DFT results

the aqueous oxidation of the Ge-Si bond of Ge(OH)F2-SiH3 (a cluster model of SiGe) by HO2⁻, 3 further explicit waters, etchant at 1 mol/L, multistep oxidation | ωB97M-V/C-PCM//B3LYP-D4 (remark: this method missed its lab check; ωB97M-V's barriers for Ge and SiGe are far above those from measured etch rates) | Gibbs energy barrier at 25 °C (largest rise from the reactants or any minimum reached first, even off the path) 84.6 kJ/mol | log10 of the Eyring rate per bond in s⁻¹ (25 °C, 1 mol/L of etchant) -2.0
baddeleyite (zirconium dioxide), complex formed by an oxygen vacancy defect and a chlorine-on-oxygen substitution, charge -1, on the O site with 3 Zr at 2.05 to 2.16 Å, atom: Cl with 5 Zr at 2.43 to 3.30 Å and 8 O at 2.71 to 3.08 Å, part of the defect | r2SCAN | Bader charge of Cl (ground state) -0.77 e
gas-phase dissociation GaMe3(py)⁺ → GaMe2(py)⁺ + CH3, py: pyridine | ωB97M-V//ωB97X-D3(BJ) (remark: not checked against measurements) | dissociation energy at 0 K 0.38 eV
cleavage of the Si-Si linkage in the Si cluster model SiF₃-SiF₃ by aqueous F⁻, associative pathway, 3 additional explicit waters, etchant concentration 1 mol/L | ωB97M-V/SMD//B3LYP-D4 (remark: this method missed its lab check; in ωB97M-V/SMD it lies below a neighboring minimum, so is no barrier from that side) | Gibbs energy of the fourth transition state relative to the separated reactants (H transfer, 25 °C) -56.9 kJ/mol | Gibbs energy of the fifth transition state relative to the separated reactants (Si-O forms and 2 H transfers, 25 °C) -54.2 kJ/mol
Si vacancy near the interface of a HfO₂/SiO₂ stack on Si(110), 2.7 Å into the Si from interface 4, the lower (110) face of Si against SiO2, at a site bonded to 4 Si, Fermi level at the VBM of Si, against Si | HSE06 (remark: one site in one model; a nearby site is lower; a lower state of another sort isn't counted; not converged with the cell's size; not checked against measurements) | formation energy (charge +2) 2.85 eV | formation energy (charge +1) 2.84 eV
cleavage of the Zr–O bond by aqueous F⁻ in the Zr(OH)₃-OZr(OH)₃ cluster model of ZrO₂, 2 additional explicit waters, etchant concentration 1 mol/L, via initial coordination of the entering group to the metal | ωB97M-V/C-PCM//B3LYP-D4 (remark: this method missed its lab check; the metal has fewer neighbors than in many solids, so may react far more easily than its film; the metal may hold too few waters; ωB97M-V's barriers on metals are below measured ones; forms with a further bridge, which can be much lower, were left out) | Gibbs energy barrier at 25 °C (largest rise from the reactants or any minimum reached first) 77.6 kJ/mol | log10 of the Eyring rate per bond in s⁻¹ (25 °C, 1 mol/L of etchant) -0.8
alpha-aluminum oxide, complex formed by a nitrogen-on-oxygen substitution and a germanium-on-aluminum substitution, q = -1, S = 1/2, approximately C1 symmetry | PBEsol on HSE06 geometries (remark: this charge is never the stable one) | net spin on all the Al atoms 0.04 electrons | net spin on all the Ge atoms 0.39 electrons | net spin on all the N atoms 0.10 electrons | net spin on all the O atoms 0.47 electrons
the reaction CoCl2* → CoCl* + Cl* on Co/Si-terminated CoSi(100) precovered with 5.1 I per nm², 1.17 nm² cell | harmonic transition-state theory on r2SCAN+rVV10//rev-vdW-DF2 (remark: the same calculation in rev-vdW-DF2 missed its lab check on clean surfaces' barriers; the energy of spin polarization is rev-vdW-DF2's; the layer rearranges into a higher form than its reference, and a lower one may exist; the search may have missed a lower arrangement of the layer; the slab's lower magnetic state isn't used) | log10 of the forward rate constant in s⁻¹ (200 °C) 5.7 | log10 of the forward rate constant in s⁻¹ (300 °C) 6.9 | log10 of the forward rate constant in s⁻¹ (400 °C) 7.7 | log10 of the backward rate constant in s⁻¹ (300 °C, per site at unit coverages) 8.0
zinc-blende SiGe [F-43m], interstitial Co, an ordered alloy, charge 0, spin 3/2, about Td symmetry, nucleus: Si with 4 Ge at 2.40 Å, 4.61 Å from the atom with the most spin, mean of 12 alike | r2SCAN on HSE06 geometries (remark: the isotropic part lacks core polarization) | isotropic ²⁹Si hyperfine coupling a -4.08 MHz | axial ²⁹Si hyperfine coupling b (A∥ = a + 2b) -0.62 MHz
Ar at the bcc Mo Σ9 (221)[11̄0] symmetric tilt GB, one impurity atom per 0.89 nm² | PBEsol (remark: only its sign in r2SCAN was checked against measurements) | Rice-Wang change in the work of separation per solute atom (negative if embrittling) (solute left where the cleavage finds it) -4.26 eV
ordered Hf₀.₅Zr₀.₅O₂ [Pc, No. 7], complex formed by a silicon-on-hafnium substitution and a magnesium-on-hafnium substitution, polar orthorhombic phase, Hf and Zr in alternate (001) planes, charge -1, spin 1/2, about C1 symmetry, nucleus: Hf with 7 O at 2.08 to 2.22 Å, 3.51 Å from the atom with the most spin | r2SCAN on HSE06 geometries (remark: this charge is never the stable one; the isotropic part lacks core polarization) | isotropic ¹⁷⁷Hf hyperfine coupling a -8.39 MHz | axial ¹⁷⁷Hf hyperfine coupling b (A∥ = a + 2b) 0.18 MHz
reaction 7 AlH3(N(CH3)3)(g) + 4 Ti(CH3)Cl3(g) → Al3Ti(s) + 3 TiCl4(g) + 4 AlH2(CH3)(g) + 7 N(CH3)3(g) + 13/2 H2(g) | optB88-vdW//rev-vdW-DF2 (remark: this method missed its lab check, putting depositions too far uphill) | electronic reaction energy 3.10 eV | reaction free energy with each gas at 1 bar (200 °C) -3.26 eV | reaction free energy with each gas at 1 bar (300 °C) -4.47 eV | reaction free energy with each gas at 1 bar (400 °C) -5.68 eV
wurtzite InN [P63mc], interstitial Pt | HSE06 (remark: a lower state may be missing; a further charge may be stable; this method missed its lab check) | highest stable charge 2 e | lowest stable charge 0.00 e
[SnCl₂(H₂O)](aq), singlet trigonal-pyramidal species | ωB97M-V/SMD//B3LYP-D4 with no outer waters | HOMO energy -9.339 eV | LUMO energy (may be a diffuse state) 0.443 eV | continuum solvation energy -84.5 kJ/mol | dipole moment 8.34 D
amorphous phase of In-Ga-Zn-O with 1:3:6 cation stoichiometry, O atom (neighbours Zn at 1.94 Å (which has 3 O), Ga at 1.94 Å (4 O), Ga at 1.97 Å (4 O), Zn at 2.37 Å (4 O); 2.0 Å from the defect) at an O vacancy (charge +2; the missing O was bonded to 2 Ga and 1 Zn; nearest metals Ga at 1.6 Å, Ga at 2.0 Å, Zn at 2.4 Å, Ga at 3.3 Å and Zn at 3.3 Å) | LAK with a full core hole on r2SCAN geometries (remark: such values missed their lab check; a learned potential made the glass; includes a lasting rearrangement of the glass) | shift of the onset of the O K-edge absorption (relative to the same atom without the defect) 0.13 eV | shift of the centroid of the O K-edge absorption (relative to the same atom without the defect) -0.76 eV
zinc-blende ZnS(110) with 1 ML of H₂S (one per surface Zn), one-third dissociated into SH and H, band of the S-H stretch of weakly hydrogen-bonded SH2 bonded to Zn (the highest in wavenumber of 4 such; one mode per cell), 1.2 nm² surface cell | rev-vdW-DF2 (remark: not checked against measurements) | infrared intensity (per cell, field normal to the surface) 16 km/mol
a-HfO₂ with F coverage of 6.7 nm⁻², O atom (bonded to C, and to 2 Hf of the surface) of intact adsorbed HCOOH, areal coverage of 0.84 per square nanometer | r2SCAN ΔSCF on r2SCAN+rVV10 geometries (remark: its lab check passed, but had no case like this; one small patch, and a learned potential made the glass; the surface is metastable, as it has a lower form; at best metastable, as a reacted form is lower; a bond of the surface opens) | core-level O 1s binding energy (from the vacuum level of the adsorbate-free surface, calibrated to one measured line) 539.08 eV | core-level O 1s binding-energy shift (relative to the substrate's own line) 3.45 eV | initial-state part of the O 1s shift (relative to the substrate's own line) 2.14 eV | final-state (screening) part of the O 1s shift (relative to the substrate's own line) 1.31 eV
initially bare tetragonal SrTiO3(001), TiO2-ended, after adsorbing 14.9 HCl per nm², removal of one surface atom as TiCl4(g), 1.21 nm² cell | r2SCAN+rVV10 (remark: not checked against measurements; a rebuilt layer, which a real surface needn't reach; an upper bound) | removal energy (at the easiest site found, with any ligands taken from the surface) 2.57 eV
CO₂ adsorption on GaN(0001) covered by NH₂ on 0.75 and NH₃ on 0.25 of the top Ga atoms, molecular adsorbate, areal density 0.95 nm⁻² | r2SCAN+rVV10 (remark: the slab has an unscreened polarization field; at best metastable, as a reacted form is lower in r2SCAN+rVV10) | net Bader charge on the adsorbate -0.02 e | vacuum level shift on adsorption 0.02 eV
ZnInGaO4 [R3m], B on O's site, ordered model, (3 Ga + 1 Zn)-coordinated O site, charge +3, B relaxed off the site, like an interstitial beside a vacancy, no free-carrier scattering, 1e20 defects/cm³ | r2SCAN + T-matrix and Boltzmann transport (remark: this method missed its lab check on dopants that give free carriers; the defect's scattering is probably a little low; the real, disordered material conducts heat much less well; its structure depends on the supercell's size) | mean phonon-defect scattering rate from the force-constant change alone (0.5 THz) 0.17 ns⁻¹ | mean phonon-defect scattering rate from the force-constant change alone (1 THz) 3.1 ns⁻¹ | mean phonon-defect scattering rate from the force-constant change alone (1.5 THz) 21 ns⁻¹ | mean phonon-defect scattering rate from the force-constant change alone (2 THz) 83 ns⁻¹ | mean phonon-defect scattering rate from the force-constant change alone (3 THz) 140 ns⁻¹ | mean phonon-defect scattering rate from the force-constant change alone (4 THz) 160 ns⁻¹
F adatom on Ru(0001) precovered with 3.9 O atoms per nm², supercell area of 1.02 nm² | rev-vdW-DF2 | shortest bond from adsorbate F to surface Ru 1.93 Å
HfB2 [P6/mmm], Ir on B's site | r2SCAN | Bader charge of Ir -1.84 e | magnetic moment of Ir 0 μB | relaxation volume 18.6 Å³ | shortest Ir-B distance 2.02 Å | shortest Ir-Hf distance 2.61 Å
Si (silicon), substitutional sulfur, charge +1, spin 1/2, about Td symmetry, nucleus: Si with 4 Si at 2.34 to 2.37 Å, 2.34 Å from the atom with the most spin, mean of 12 alike | DD-PBE0 on HSE06 geometries (remark: the isotropic part lacks core polarization) | isotropic ²⁹Si hyperfine coupling a 4.82 MHz | axial ²⁹Si hyperfine coupling b (A∥ = a + 2b) 0.13 MHz
(001) SnF₄ surface, reaction Sn(NMe2)4* → Sn vacancy + Sn(NMe2)4(g) at a top Sn atom (originally bonded to 6 F), 1.65 nm² supercell | HSE06-D3(BJ)//r2SCAN+rVV10 (remark: not checked against measurements; a state may be metastable) | desorption energy of the etch product 4.19 eV
InAs (indium(III) arsenide), boron interstitial, net charge +1 e | r2SCAN + T-matrix (remark: not checked against measurements; the defect's scattering is probably a little low; a charged defect's resonance can depend on the cell's size; the host's gap nearly or wholly closes in this functional) | lowest resonant phonon-scattering frequency (sharp or broad, from the scattering phase shifts) 1.1 THz
Mn substituting for Al at the Σ9 (221)[1-10] symmetric tilt grain boundary in CsCl-type RuAl, 3.75 solute atoms per nm² | PBEsol + Landauer transport (remark: the same calculation in r2SCAN missed its lab check on pure metals' clean boundaries; the solute hardly binds there; the solute's site lies off the boundary plane; what a magnetic solute adds depends strongly on the functional; may not be converged) | specific resistance added to the clean boundary's 0.309 fΩ m² | specific resistance 1.13 fΩ m² | mean electron reflection probability 60.9 % | Landauer conductance per area 0.5394 ×10¹⁵ S/m²
amorphous indium gallium oxide with an atomic In:Ga ratio of 1:2, In atom (neighbours O at 2.12, 2.14, 2.15, 2.15 and 2.18 Å; nearest metal Ga at 2.99 Å; 4.32 Å from the defect) at an O vacancy holding one H (charge 0; as H on metal; the missing O was bonded to 1 In and 2 Ga; nearest metals Ga at 1.8 Å, In at 2.2 Å, Ga at 2.3 Å, Ga at 3.3 Å and Ga at 3.7 Å) | r2SCAN (remark: not checked against measurements; a learned potential made the glass; this method's Ga and In couplings were 30 to 70% too small in two measured radicals; the isotropic part lacks core polarization; this form is never the stable one in HSE06) | isotropic ¹¹⁵In hyperfine coupling 195 MHz | principal ¹¹⁵In hyperfine value (smallest in size) 191 MHz | principal ¹¹⁵In hyperfine value (middle in size) 191 MHz | principal ¹¹⁵In hyperfine value (largest in size) 204 MHz
reaction Ni(dmap)2* → Ni(dmap)* + dmap* on Al/Ni-terminated NiAl(110) precovered with 1.8 dmap per nm², 1.64 nm² cell, dmap: 1-dimethylamino-2-propoxide | harmonic transition-state theory on rev-vdW-DF2 (remark: this method missed its lab check on clean surfaces' barriers; the layer rearranges into a higher form than its reference, and a lower one may exist; the search may have missed a lower arrangement of the layer; DFT didn't follow the whole path; may be too fast, as any rise to the separated fragments isn't counted) | log10 of the forward rate constant in s⁻¹ (200 °C) 2.2 | log10 of the forward rate constant in s⁻¹ (300 °C) 4.0 | log10 of the forward rate constant in s⁻¹ (400 °C) 5.2
α-AlF3(01-12) at its sixfold site, ligand transfer F* + CCl4 → Cl* + CFCl3, which hands Cl to a top Al atom (originally bonded to 6 F), 1.92 nm² cell | HSE06-D3(BJ)//r2SCAN+rVV10 (remark: r2SCAN+rVV10 missed its lab check on barriers; a higher saddle may lie on the way; the barrier may be largely the molecule's release from another site; the saddle may be that of another motion) | reverse barrier (from the adsorbed products) 0.78 eV
W(110) (clean), band of the in-plane vibration of H bonded to three W (mixed with the up-and-down vibration of H bonded to three W; the higher in wavenumber of 2 such; one mode per cell) at the reacting site after the step EtSH → SEt* + H* (EtSH dissociates at a bond to H), 1.1 nm² surface cell | r2SCAN+rVV10 (remark: the product may have lower forms) | share of the named motion in the band 72 %
amorphous In-Zn oxide (In:Zn = 1:2), Zn atom (bonded to 4 O at 1.96 to 1.99 Å), defect-free, quenched sample 5 | r2SCAN with semicore states (remark: such values missed their lab check; a learned potential made the glass) | quadrupole coupling C_Q of ⁶⁷Zn 13.8 MHz
fully OH-covered Si-face 4H-SiC(0001) surface (one OH on each surface Si), band of the Mo-O stretch of O bonded to Mo (mixed with the bend of OH bonded to Si; one mode per cell) at the reacting site after the step O-H* + MoO2Cl2 → O-MoO2Cl* + HCl, 1.0 nm² surface cell | rev-vdW-DF2 (remark: an idealized termination; the product may have lower forms) | mean length of the stretching bonds 1.704 Å